DFT results

When a substitutional selenium impurity at the chlorine site in LiCl (lithium chloride) in Immm, No. 71 (+1.5% biaxial strain in the (110) plane, 1/27 doping) is calculated with PBEsol+D3(BJ), the substitution energy is 3.60 eV.